Simulation summary

Formula	Space group	Theory	Result
intermetallic BaPt₂ZnSn	I4̄m2, #119	DFT (r2SCAN)	interband contribution to ε2 at 0.5 eV 35; interband contribution to ε2 at 0.75 eV 44; interband contribution to ε2 at 1 eV 29; interband contribution to ε2 at 1.25 eV 20; interband contribution to ε2 at 1.5 eV 16; interband contribution to ε2 at 2 eV 11
Hf₃Si₂ (hafnium silicide)	P4/mbm, #127	DFT (r2SCAN)	interband contribution to ε2 at 0.5 eV 52; interband contribution to ε2 at 0.75 eV 42; interband contribution to ε2 at 1 eV 25; interband contribution to ε2 at 1.25 eV 18; interband contribution to ε2 at 1.5 eV 18; interband contribution to ε2 at 2 eV 19
Ta₄MoC₄ (tantalum molybdenum carbide)	I4/m, #87	DFT (r2SCAN)	interband contribution to ε2 at 3 eV 15; interband contribution to ε2 at 5 eV 11
intermetallic ScMoAl	Amm2, #38	DFT (r2SCAN)	interband contribution to ε2 at 0.5 eV 86; interband contribution to ε2 at 0.75 eV 51; interband contribution to ε2 at 1 eV 40; interband contribution to ε2 at 1.25 eV 37; interband contribution to ε2 at 1.5 eV 32; interband contribution to ε2 at 2 eV 23
Zr5Al	Cmmm	DFT (r2SCAN)	interband contribution to ε2 at 0.5 eV 79; interband contribution to ε2 at 0.75 eV 61; interband contribution to ε2 at 1 eV 54; interband contribution to ε2 at 1.25 eV 43; interband contribution to ε2 at 1.5 eV 34; interband contribution to ε2 at 2 eV 22
NaCl-type SnAs	-	DFT (r2SCAN)	interband contribution to ε2 at 3 eV 14; interband contribution to ε2 at 5 eV 2.0
La2Ni3Si2	C2/m	DFT (r2SCAN)	interband contribution to ε2 at 3 eV 11; interband contribution to ε2 at 5 eV 7.4
intermetallic In₂GaSn₂	C2/m, #12	DFT (r2SCAN)	interband contribution to ε2 at 0.5 eV 172; interband contribution to ε2 at 0.75 eV 108; interband contribution to ε2 at 1 eV 87; interband contribution to ε2 at 1.25 eV 56; interband contribution to ε2 at 1.5 eV 42; interband contribution to ε2 at 2 eV 19
Th₄P₃N₂	C2/m, #12	DFT (r2SCAN)	interband contribution to ε2 at 0.5 eV 3.6; interband contribution to ε2 at 0.75 eV 6.9; interband contribution to ε2 at 1 eV 7.0; interband contribution to ε2 at 1.25 eV 4.3; interband contribution to ε2 at 1.5 eV 3.7; interband contribution to ε2 at 2 eV 5.9
intermetallic Nb₂PtGa	P4/mmm, #123	DFT (r2SCAN)	interband contribution to ε2 at 0.5 eV 106; interband contribution to ε2 at 0.75 eV 75; interband contribution to ε2 at 1 eV 41; interband contribution to ε2 at 1.25 eV 28; interband contribution to ε2 at 1.5 eV 27; interband contribution to ε2 at 2 eV 21
Cu(O₂)F	C222₁, #20	r2SCAN+rVV10	interband contribution to ε2 at 0.5 eV 6.3; interband contribution to ε2 at 0.75 eV 13; interband contribution to ε2 at 1 eV 21; interband contribution to ε2 at 1.25 eV 22; interband contribution to ε2 at 1.5 eV 20; interband contribution to ε2 at 2 eV 15
orthorhombic DyPdAl	-	DFT (r2SCAN)	interband contribution to ε2 at 3 eV 8.8; interband contribution to ε2 at 5 eV 7.7